At the r2SCAN+rVV10 on r2SCAN geometries level, (111) cleavage with Cd replacing Rh atoms at the fracture plane in elemental rhodium (space group Fm3̄m) (4.0 Cd atoms/nm² (1 per 4 primitive surface cells), charge-neutral supercell, cleaved between atomic layers 2.19 Å apart) (remark: the same calculation in r2SCAN missed its lab check; r2SCAN probably overstates the clean faces' magnetism) shows an E_seg per Cd atom (bulk → relaxed cleavage surface, negative values weaken cohesion) of -1.22 eV and a relative change in relaxed work of separation with respect to the pure crystal of -14.6 %.